First-principles data

- Na3PN2O6 (space group Imm2), (010) surface, 15.7 Å film: SevenNet-l3i5 (machine-learned potential) surface energy 0.23 J/m²
- ThAg2(11-20) slab (space group P6/mmm), thickness t = 7.2 Å: r2SCAN workfunction 3.71 eV
- ScCu2N2Cl (space group P-6m2), neutral Cl vacancy (V_Cl), 24-atom supercell, elemental reference states: PBEsol formation energy E_f 1.16 eV
- AuAg9InSn (space group P4mm): r2SCAN lattice parameter along the a axis 4.250 Å, c-axis lattice parameter 12.08 Å
- AlAs (space group Pa-3), (001) surface, 7.0 Å film: r2SCAN conduction band minimum below the vacuum level 3.82 eV [experimental value: AlAs (F-43m): electron affinity 3.5 eV (approximate value)]
- Hf2W2C3 (space group R-3m), Cl substituting for C (next to 3 Hf and 3 W), 1 in 12: PBE density of states N(E) averaged over approximately EF ± 0.4 eV 0.476 states/eV per atom
- TaSiC2 (space group P63mc), neutral Ta-on-Si antisite (Ta_Si), 32-atom supercell, elemental reference states: PBEsol formation energy E_f 0.41 eV
- GaAl6N7 (space group R3m): SevenNet-0 (machine-learned potential) incompressibility 198 GPa
- K2MgH2F2 (space group I4/mmm): SCAN (remark: doubtful: it includes the strain energy of another functional's geometry) E_form -1.87 eV per atom
- TiSn2S3Se3 (space group R3), nanosheet, 1-layer slab: SevenNet-0+D3(BJ) (machine-learned potential) E_form -0.66 eV per atom
- zinc-blende boron phosphide(110) slab, thickness t = 6.4 Å: PBE VBM depth below vacuum 5.77 eV
- Zr2Ge2SeS (space group P4mm), neutral Se vacancy, 24-atom cell, from the pure elements: LDA formation energy E_f 3.53 eV
- niobium disulfide, nanosheet: PBE workfunction 6.09 eV
- NbWSe4 (space group Cm), sheet, 2 layers: PBE calculated VBM–CBM gap 0.00 eV
- YSc2N3(001) slab (space group Cmcm), thickness t = 9.3 Å: B3LYP calculated direct band gap 1.697 eV
- TiNbSi4 (space group Amm2): PBEsol lattice parameter along the a axis 3.575 Å, lattice constant b 3.524 Å, c-axis lattice parameter 13.60 Å, theoretical density 4.909 g/cm³, average nearest-neighbor distance ⟨dNN⟩ 2.502 Å, shortest nearest-neighbor distance 2.410 Å